crystal & symmetry & system & theory & remark & result \\
\hline
Ba2Au3Zn4Sn & C222 & - & optPBE-vdW & - & density of states within about 0.4 eV of the Fermi level 0.500 states/eV per atom \\
Zr2Fe3Ni & R-3m & - & r2SCAN & not the ground state & density of states within about 0.4 eV of the Fermi level 0.948 states/eV per atom; spin polarisation near the Fermi level -38.39 %; largest spin moment on one atom 2.107 μB \\
Ta2Si & I4/mcm & Ni substituting for Ta, 1 in 16 & SOGGA11 & - & density of states within about 0.4 eV of the Fermi level 0.588 states/eV per atom \\
Al$_3$Mg$_2$Rh & R$\bar{3}$m, rhombohedral & - & HISS & - & density of states within about 0.4 eV of the Fermi level 0.259 states/eV per atom; shear modulus (Hill average) 66.88 GPa; Young's modulus (Hill average) 164.4 GPa; elastic constant C11 173.5 GPa; elastic constant C12 54.77 GPa; elastic constant C13 55.97 GPa \\